DFT results

* hexagonal MoS2 (0001)/monoclinic ScAl3N4 (010) [wurtzite (11-20)] stack: r²SCAN+rVV10 W_sep 0.444 J m-2, smallest cross-interface atomic separation 2.87 Å, interfacial dipole 0.262 eV
* hexagonal YB2 (11-20)/hexagonal CdSe (10-10) stack: r²SCAN+rVV10 smallest cross-interface atomic separation 2.09 Å, interfacial dipole -1.64 eV
* Bi2Te3 on Bi2Se3: r²SCAN+rVV10 with HSE06 band edges conduction band offset (top layer relative to the bottom layer) 0.264 eV
* P-6c2 BaTiSi3O9(0001) on P63/mmc InGaO3(10-10), fit 2: r²SCAN+rVV10 W_sep 1.64 J m-2, smallest cross-interface atomic separation 1.65 Å, interfacial dipole 1.91 eV
* TiSi on In2AsP(110): r²SCAN with HSE06 band edges (remark: this method failed a lab check: a barrier's change between two contacts on one III–V crystal; this method failed a lab check: a barrier's change between two nitrides or other such compounds on Si or Ge) ΦBn -0.0683 eV, ΦBp 0.819 eV
* Cmcm NbB(010) on P63/mmc Ru(0001): r²SCAN+rVV10 W_sep 5.03 J m-2, smallest cross-interface atomic separation 2.45 Å, work function of the film minus that of the substrate -1.09 eV
* cubic RbCaF3 (100)/cubic Si (100) stack, fit 2: r²SCAN+rVV10 W_sep 0.641 J m-2, smallest cross-interface atomic separation 1.76 Å, interfacial dipole -2.28 eV
* hexagonal BN (0001)/rhombohedral ZnPtF6 (12-32): r²SCAN+rVV10 with HSE06 band edges valence band offset (film relative to the substrate) 3.34 eV, conduction band offset (film relative to the substrate) 4.59 eV
* cubic ZnS (110)/cubic Rb3AuO (110): r²SCAN+rVV10 with HSE06 band edges valence band offset (film relative to the substrate) -0.985 eV, conduction band offset (film relative to the substrate) 1.45 eV
* rhombohedral Al2O3 (01-12)/orthorhombic InI (001) stack: r²SCAN+rVV10 W_sep 0.536 J m-2, smallest cross-interface atomic separation 2.38 Å, interfacial dipole -0.0966 eV
* GdSi2 deposited on Ge (001): r²SCAN with HSE06 band edges (remark: 4f levels left out) ΦBn 0.271 eV, ΦBp 0.382 eV
* tetragonal Pa (101)/hexagonal Pt2B (0001) stack: r²SCAN+rVV10 W_sep 4.42 J m-2, smallest cross-interface atomic separation 2.88 Å, work function of the film minus that of the substrate -1.87 eV
* cubic Ag (111)/cubic Pb (100) stack: r²SCAN+rVV10 W_sep 1.51 J m-2, smallest cross-interface atomic separation 2.89 Å, work function of the film minus that of the substrate 0.649 eV
* 2D heterostructure WSSe/SnS2: r²SCAN+rVV10 with HSE06 band edges conduction band offset (top layer relative to the bottom layer) 1.55 eV
* tetragonal Zr2Si (211)/orthorhombic ZrGeTe4 (010) stack: r²SCAN+rVV10 smallest cross-interface atomic separation 2.69 Å, interfacial dipole -0.187 eV
* Pbcn W2C(010) on P6/mmm ThIr5(11-21): r²SCAN+rVV10 W_sep 5.52 J m-2, smallest cross-interface atomic separation 2.02 Å, work function of the film minus that of the substrate 0.316 eV